Crystal; Functional; Remark; log10 k_des (s⁻¹) at 200 °C; log10 k_des (s⁻¹) at 300 °C; log10 k_des (s⁻¹) at 400 °C
CH3 adsorbed on Al/Cu-terminated η2-CuAl(001) (axes b < c < a); detailed balance with unit sticking on RPBE//rev-vdW-DF2; the same calculation in rev-vdW-DF2 missed its lab check on binding energies; -5.4; -1.8; 0.8